First-principles data

crystal & symmetry & case & method & remark & m_e* [m0] \\
\hline
CdSnO3 & R32 & at 5 GPa & r2SCAN & - & 0.20 \\
KNaH4N2 & Pm & at 3 gigapascals & PW91 & - & 0.41 \\
yttrium gallium oxide Y3GaO6 & R3 & - & PBE & - & 0.46 \\
lanthanum yttrium sulfide & P3m1 & - & PBEsol & doubtful & 0.62 \\